First-principles data

Calculations on an O atom (bonded to 1 Ga and 2 Zn; 3.54 Å from the defect) at an O vacancy (charge 0; the missing O was bonded to 2 In and 1 Ga; nearest metals In at 1.7 Å, In at 1.8 Å, Ga at 2.4 Å, Ga at 3.5 Å and In at 3.7 Å) in non-crystalline InGaZnO4 formed by cooling at 270 kelvin per picosecond with DFT (r2SCAN) (remark: such values missed their lab check; a learned potential made the glass; includes a lasting rearrangement of the glass) yield a ¹⁷O C_Q of 5.50 MHz and an asymmetry parameter of the nuclear quadrupole interaction of 0.71.